DFT results

Task: estimate the r²SCAN result for vanadium substituting for aluminum in ordered Ga0.25Al0.75P (P-43m, No. 215) (chemically ordered alloy).
Answer: Bader charge of the V atom (defect charge +1) 1.38 e, Bader charge of the V atom (defect charge 0) 1.32 e and Bader charge of the V atom (defect charge -1) 1.19 e